ZnBeSe2 in Pmc21, carriers: holes | full matrix elements in PBEsol, on HSE06's bands | hole mobility from full matrix elements: 110 cm²/(V s)
ZnBeTe2 in I-42d, carriers: holes | full matrix elements in PBEsol, on HSE06's bands | hole mobility from full matrix elements: 220 cm²/(V s)